compound, case, functional, remark, net spin polarization N↑ − N↓ in charge state +1 [Bohr magnetons]
a Si vacancy with added 3 H near the interface of SiO2 on 4H-SiC(11-20), 2.3 Å into the 4H-SiC from interface 1, HSE06, one site in one model, 0.00